Simulation summary

Formula & Symmetry & Method & Electrons per atom (filled shells, Pd 4d) & Band centre from the Fermi level (filled shells, Pd 4d) [eV] & Electrons per atom (filled shells, Zn 3d) & Band centre from the Fermi level (filled shells, Zn 3d) [eV] \\
\hline
Zn4Pd8Ca & I4/mmm, tetragonal & DFT (r2SCAN) & 9.5 & -2.66 & 10 & -7.26 \\